Computed values

francium copper fluoride FrCu2F6 [No. 141] by DFT-r2SCAN → total magnetic moment per atom 0.00 μ_B/atom
Cu5Au5In2 intermetallic [No. 12] by DFT-r2SCAN → 5p-projected electron count per In site in the occupied bands 2.5, centre of gravity of the occupied In 5p states with respect to the Fermi energy -4.18 eV
Ca3BCNCl2 [No. 62] by DFT-r2SCAN → zz component of the B electric-field-gradient tensor in its principal axis system -3.43 ×10²¹ V/m², B-site field-gradient asymmetry parameter 0.01, unsigned quadrupole coupling constant (QCC) of B 3.36 MHz, B NQR frequency ν_NQR (highest line) 1.68 MHz, zz component of the C electric-field-gradient tensor in its principal axis system -0.98 ×10²¹ V/m², C-site field-gradient asymmetry parameter 0.27
Ca2AgAu4Zn3 [P-4m2] by DFT-r2SCAN → zz component of the Ca electric-field-gradient tensor in its principal axis system 1.39 ×10²¹ V/m², Ca-site field-gradient asymmetry parameter 0.20, unsigned quadrupole coupling constant (QCC) of Ca 1.37 MHz, Ca NQR frequency ν_NQR (highest line) 0.292 MHz, zz component of the Ag electric-field-gradient tensor in its principal axis system -0.49 ×10²¹ V/m², Ag-site field-gradient asymmetry parameter 0.00
cerium molybdenum nitride CeMoN3 [No. 62] by DFT-r2SCAN → unscreened Drude plasma frequency ħω_p 3.07 eV, minimum Drude plasma frequency over polarization directions 2.91 eV, ħω of the lowest plasmon 13.80 eV, solar absorptance αs (opaque) 54 %, daylight transmission at 10 nm thickness 29 %, hyperbolic bandwidth 0.00 eV
copper zinc selenide CuZnSe2 [No. 31] by DFT-r2SCAN → NN Cu–Se separation 2.36 Å, NN Zn–Se separation 2.44 Å
Mg14VSn [Amm2] by DFT-r2SCAN → total magnetic moment per atom 0.00 μ_B/atom
thallium mercury gallium fluoride TlHgGaF6 [No. 149] by r²SCAN shifted to the HSE06 gap → static refractive index n(0) 1.61, ε∞ 2.60, n(589 nm) 1.64, long-wavelength Δn 0.019, birefringence Δn at 589 nm 0.017, Abbe number (νd) 29